According to r2SCAN+U, orthorhombic CuPdO₂ (#47) has an atomic volume of 12 Å³ per atom. At the r2SCAN level, monoclinic Na₂PaNpO₆ (#14) shows an effective density of states in the valence band at 300 K of 2.8e+20 per cm³, a separation of the two highest valence bands in the VBM spin channel of 0.00 eV and a ΔE to VB top of opposite spin of 1.66 eV. At the r2SCAN level, orthorhombic BaMgAgGa₂ (#44) shows a V_zz at the Ba nucleus of 5.17 ×10²¹ V/m², a η_Q(Ba) of 0.63, an absolute value of the nuclear quadrupole coupling constant of barium of 29.5 MHz, a highest zero-field quadrupole resonance frequency of the Ba nuclei of 15.7 MHz, a V_zz at the Mg nucleus of 0.63 ×10²¹ V/m² and a η_Q(Mg) of 0.51. According to HSE06, rhombohedral Ba₄HfRu₃O₁₂ (#166) has a computed direct gap E_g^dir of 1.40 eV.